Task: estimate the PET-OMat-S (machine-learned potential) result for orthorhombic ordered Ag2CdSi0.5Ge0.5S2Se2 [Amm2, no. 38].
Answer: mixing enthalpy with respect to Fmm2 Ag2CdSiS2Se2 and Fmm2 Ag2CdGeS2Se2 0.687 meV per atom